Simulation summary

UAl₃ (#221) was studied in revPBE+D3, where its formation energy equals -0.1 eV per atom. In experiments on it, the formation enthalpy is -27.3 kcal/mol (298 K).
Within B3LYP, CoTiO3 (R-3) is found to have a formation energy of -2.6 eV per atom. As measured, CoTiO3 (R-3) has a formation enthalpy of -1207 kJ/mol, or -2.5027 eV/atom (298 K).
Within BEEF-vdW, B19 TiPt (Pmma) is found to have a formation energy of -0.9 eV per atom.
Within BLYP, Dy₂S₃ (#62) is found to have a formation energy of -2.1 eV per atom.
Within RPBE, rhombohedral KIO3 (R3m) (remark: it relaxed far from the starting structure) is found to have a formation energy of -0.8 eV per atom. In experiments on KIO3 (monoclinic), the formation enthalpy is -121.5 kcal/mol (298 K).
perovskite GdMnO₃ was studied in vdW-DF-cx, where its formation energy equals -2.8 eV per atom.
enargite-type Cu₃PS₄ was studied in revTPSS, where its formation energy equals -0.2 eV per atom.
layered LiVO₂ was studied in DFT (r2SCAN), where its formation energy equals -2.6 eV per atom.
Within r2SCAN0, Na3WO4Cl (P4/nmm) is found to have a formation energy of -2.2 eV per atom.
Bi2Hg3S2Cl8 (C2/m) was studied in DFT (r2SCAN), where its formation energy equals -0.9 eV per atom.
Within B3LYP, Pr₃Ga₃Ge₂O₁₀S₃ (#190) is found to have a formation energy of -2.3 eV per atom.
SrGe2 (P-3m1) was studied in vdW-DF-cx, where its formation energy equals -0.6 eV per atom.